Simulation summary

Task: estimate the OFR2 result for Co8Fe4SiGe3 [Pm-3m].
Answer: net magnetic moment 1.44 μB/atom

Q: What does rVV10 give for a sheet of V2Pt3S3Se7 [Cm] (N = 2 layers)?
A: The net magnetic moment is 0.13 μB/atom.